hydroxylated α-cristobalite SiO₂(101) (single silanols, 4.9 OH/nm²), F atom (bonded to Al; accepting 2 H bonds from O) of intact adsorbed AlMe2F, θ = 0.61 nm⁻² | r2SCAN ΔSCF on r2SCAN+rVV10 geometries (remark: its lab check passed, but had no case like this) | fluorine 1s ionisation energy referred to the adsorbate-free surface's vacuum level after calibration against a single measured line 691.17 eV
O vacancy binding two H atoms in amorphous In-Zn-O (In:Zn = 1:5), mean of the values at the individual sites | HSE06 (relaxed in HSE06) + transition-state theory with r2SCAN prefactors (remark: a learned potential made the glass; not checked against measurements; a larger cell would probably lower r2SCAN's barrier at most sites) | decimal logarithm of the per-second rate of the lowest-barrier step from two metal-bonded H to one metal-bonded H plus a hydroxyl group at 100 °C, charge 0 -0.9 | decimal logarithm of the per-second rate of the lowest-barrier step from two metal-bonded H to one metal-bonded H plus a hydroxyl group at 250 °C, charge 0 3.2 | decimal logarithm of the per-second rate of the lowest-barrier step from two metal-bonded H to one metal-bonded H plus a hydroxyl group at 400 °C, charge 0 5.5